Computed values

We ran r²SCAN on BaNiIrSi2 [I-4m2] and found that its colour parameter L* is 75, its CIELAB a* is 5, its CIELAB b* is 13 and its metric chroma C*ab is 14.
We ran r²SCAN on CaCuZn2 [Cmcm] and found that its average Bader charge of Ca is 1.36 e, its average Bader charge of Cu is -0.65 e and its average Bader charge of Zn is -0.36 e.